Calculated properties

Compound  Method  Remark  Result
Pmn21 WTe2(001) on Pnma Ca2Si(100)  r2SCAN+rVV10 with HSE06 band edges  this method failed a lab check: a barrier's change between two metals on one substrate  electron barrier 0.82 eV; hole barrier -0.14 eV
Pm-3m YZn(110) on P-4m2 CdZnTe2(112) [zincblende (110)]  r2SCAN+rVV10 with HSE06 band edges  this method failed a lab check: a barrier's change between two metals on one substrate  electron barrier 0.43 eV; hole barrier 1.10 eV
hexagonal C(0001)/monoclinic PbTi3O7(001) interface  r2SCAN+rVV10 with HSE06 band edges  this method failed a lab check: a barrier's change between two metals on one substrate  electron barrier 0.88 eV; hole barrier 2.41 eV
tetragonal Ti5Se4(100)/cubic GaSb(110) interface  r2SCAN+rVV10 with HSE06 band edges  this method failed a lab check: a barrier's change between two metals on one substrate  electron barrier 0.74 eV; hole barrier -0.12 eV
SnO2(100) covered by Ru(0001)  r2SCAN+rVV10 with HSE06 band edges  the interface didn't stay intact  electron barrier 0.03 eV
hexagonal WN(10-10)/δ-ZnCl2(010) interface  r2SCAN+rVV10 with HSE06 band edges  this method failed a lab check: a barrier's change between two metals on one substrate  electron barrier 2.45 eV; hole barrier 3.12 eV
amorphous Y0.7Sc0.3O1.09N0.27–Ge interface  r2SCAN with hybrid band edges  a learned potential made the glass; this method failed its lab check  electron barrier 1.986 eV; hole barrier 1.583 eV
bcc Cr(111)/rhombohedral RbHoO2(0001) interface  r2SCAN+rVV10 with HSE06 band edges  this method failed a lab check: a barrier's change between two metals on one substrate; 4f levels left out  electron barrier 4.33 eV; hole barrier 0.73 eV